Computed values

cubic Ba2O6TaZr (Fm-3m) / DFT (PBEsol) / bulk modulus: 177 GPa
hexagonal As2AuBa2Pt (P-6m2) / SevenNet-0 (machine-learned potential) / bulk modulus: 57 GPa
rhombohedral Li2NbO6Ta (R3) / MACE-MPA-0 (machine-learned potential) / bulk modulus: 106 GPa
triclinic Ag4Ge2Mg2S3Te5 (P1) / PET-MAD-S 1.6+D3(BJ) (machine-learned potential) / bulk modulus: 37 GPa